DFT results

We ran r2SCAN-L on Li$_3$NbO$_4$ (I-42m, #121) (remark: doubtful) and found that its hole mass (harmonic mean over directions) is 2.350 m_e.

When beta-KrF$_2$ (P4$_2$/mnm, #136) (at 2 GPa) is calculated with r2SCAN+D3(BJ), the hole mass (harmonic mean over directions) is 1.848 m_e.

When Ruddlesden-Popper Ba2SnO4 (I4/mmm) (at 3 GPa) is calculated with r2SCAN, the hole mass (harmonic mean over directions) is 1.694 m_e and the median energy of the optical transitions is 9.236 eV.

When C5FeO5 (C2/c) (+2% biaxial strain in the (001) plane, other dimensions held) is calculated with r2SCAN+rVV10 (remark: doubtful), the hole mass (harmonic mean over directions) is 6.604 m_e.

We ran MS-PBEl on In$_2$SeS (P2$_1$/m, #11) and found that its hole mass (harmonic mean over directions) is 0.291 m_e.

When InGaS$_3$ (P6$_1$, #169) is calculated with PBEsol, the hole mass (harmonic mean over directions) is 1.854 m_e.

We ran HSE06 on KBa2BiO5 (Immm) (-1% biaxial strain in the (010) plane) (remark: doubtful) and found that its hole mass (harmonic mean over directions) is 1.841 m_e.

We ran PBEsol on YScCu$_2$O$_4$ (P-3m1, #164) ((0001) in-plane biaxial strain of -3.6%) (remark: doubtful) and found that its hole mass (harmonic mean over directions) is 1.476 m_e.

When Cu$_4$Al$_4$Se$_7$S (Imm2, #44) is calculated with PBEsol, the hole mass (harmonic mean over directions) is 0.323 m_e.

We ran r2SCAN on Ba$_2$Mg$_2$Sb$_3$ (C2/m, #12) ([001] axis strained uniaxially by -0.5%) and found that its hole mass (harmonic mean over directions) is 0.439 m_e, its energy relative to the unstrained cell is 0.196 meV/atom and its uniaxial stress, positive in tension is -0.326 GPa.

When La3Au3Sb2AsH3 (R3) is calculated with SCAN (remark: doubtful: the gap is so narrow that the bands may be inverted), the hole mass (harmonic mean over directions) is 0.116 m_e.

When C$_2$F$_3$N (Cmc2$_1$, #36) (at 3 GPa) is calculated with r2SCAN+D4 (remark: doubtful), the hole mass (harmonic mean over directions) is 8.858 m_e.